Computed values

compound; space group; system; theory; remark; result
cubic SiC; No. 216; under [110] uniaxial compressive stress; DFT (PBEsol); -; "true compressive stress (at 0.8% compressive strain) 3.70 GPa; true compressive stress (at 2% compressive strain) 9.60 GPa; true compressive stress (at 4% compressive strain) 20.3 GPa; true compressive stress (at 6% compressive strain) 32.1 GPa; true compressive stress (at 8% compressive strain) 45.2 GPa; true compressive stress (at 10% compressive strain) 59.4 GPa"
cubic RuSi; No. 221; under [110] uniaxial compressive stress; DFT (PBEsol); past the first instability in r2SCAN; "true compressive stress (at 10% compressive strain) 37.0 GPa; true compressive stress (at 12% compressive strain) 41.2 GPa; true compressive stress (at 12.9% compressive strain) 41.3 GPa; true compressive stress (at 14% compressive strain) 41.0 GPa; true compressive stress (at 16% compressive strain) 36.7 GPa"
tetragonal NbAl3; No. 139; D0₂₂, [100] uniaxial compression, all other stress components zero; DFT (PBEsol); -; "true compressive stress (at 0.8% compressive strain) 1.72 GPa; true compressive stress (at 2% compressive strain) 4.34 GPa; true compressive stress (at 4% compressive strain) 8.75 GPa; true compressive stress (at 6% compressive strain) 13.1 GPa; true compressive stress (at 8% compressive strain) 17.2 GPa; true compressive stress (at 10% compressive strain) 20.5 GPa"
cubic Ru; No. 225; under [110] uniaxial compressive stress; RPBE; "the structure may change to another form before the highest stress; past the first instability in r2SCAN"; "true compressive stress (at 26% compressive strain) 232.5 GPa; true compressive stress (at 28% compressive strain) 274.7 GPa; true compressive stress (at 30% compressive strain) 335.1 GPa"